Calculated properties

MACE-MPA-0 (machine-learned potential) gives a substitutional platinum impurity at the cobalt site (Pt(Co)) in A15 CoV3 (1 out of 8) a substitution energy of -0.91 eV.
HSE06 gives the (101) surface of Lu2Cu2In [P4/mbm] (9.8 Å film) (remark: doubtful) a DOS within ~0.2 eV of EF of 0.518 states/eV per atom.
PBEsol gives a (100)-oriented slab of AlMoSb (thickness ≈ 9 Å, In substituted for the outermost Al) an average nearest-neighbor distance of 2.734 Å, a thickness between the outermost atoms of 7.997 Å and a first-neighbor distance from a substitutional site to the film's host atoms of 2.926 Å.
DD-RSH-CAM predicts that a substitutional phosphorus impurity at the selenium site (P(Se)) in monoclinic Cd2ORb2Se2 [#12] (1 out of 8) (remark: doubtful) has a theoretical maximum gap around the Fermi energy of 1.530 eV.
LDA gives the (010) surface of ScGaAl [Pnma] (8.1 Å film) a DOS within ~0.2 eV of EF of 0.686 states/eV per atom.
SevenNet-0 (machine-learned potential) predicts that hexagonal CuMg5 [#189] has a V/N of 20.0 A^3/atom.
PBEsol gives a (11-20)-oriented rhombohedral Al2Co3Cu2 surface [#160] (6.5 Å slab) a total magnetic moment per atom of 0.69 Bohr magnetons per atom.
r2SCAN+rVV10+SOC predicts that Li substituting for Ge (site 4 of 4) in SnGe2Te3 [Cm] (1 in 12) (remark: doubtful: it includes the strain energy of another functional's geometry) has a substitution energy of -1.74 eV.
PBEsol predicts that the (110) surface of Sc5IrPt4 [P4/mmm] (9.3 Å film) has a work function Φ of 3.79 eV.
HSE06 predicts that a substitutional lithium impurity at the zinc site (Li(Zn)) (site 3 of 5) in orthorhombic Ca2InZn7 [#21] (1 out of 21) (remark: doubtful: it includes the strain energy of another functional's geometry) has a substitution energy of -0.09 eV.
r2SCAN+SOC gives a (100)-oriented monoclinic AgPd8Zn2 surface [#12] (13.1 Å slab) a work function Φ of 4.71 eV.
r2SCAN gives a neutral titanium vacancy (V(Ti)) (12-fold site) in orthorhombic AlB4Ti3 [#47] (pure-element reservoirs, 32-atom supercell) a formation energy of 5.35 eV.